Calculations on a Ga atom (bonded to 5 O; 2.01 Å from the defect) at an O vacancy (charge +2; the missing O was bonded to 2 In and 2 Ga; nearest metals Ga at 2.0 Å, Ga at 2.3 Å, In at 2.5 Å, In at 2.5 Å and Ga at 3.0 Å) in a-InGaZnO<sub>4</sub> obtained at a quenching rate of 3 K ps⁻¹ with LAK on r2SCAN geometries (remark: such values missed their lab check; a learned potential made the glass) yield a quadrupole coupling C_Q of ⁷¹Ga of 12.8 MHz.